First-principles data

Q: What does r2SCAN+rVV10 give for one B atom on suspended single-layer hexagonal BN containing a one-ring (six-atom) vacancy with 6 edge atoms each passivated by a single H (at the TS for diffusion through the layer) (remark: bonds of the sheet break open; changing places with one of the sheet's atoms may be far easier)?
A: The harmonic wavenumber of the guest with the sheet held still (highest mode) is 870 cm-1, the harmonic wavenumber of the guest with the sheet held still (2nd highest mode) is 577 cm-1 and the harmonic wavenumber of the guest with the sheet held still (3rd highest mode) is 497 cm-1.